Calculated properties

Cu₃PtAl₁₂ (space group Im-3m); LDA (remark: doubtful: it includes the strain energy of another functional's geometry); energy of mixing from CuAl3 and PtAl3 in the Pm-3m structure: -6.739 meV/atom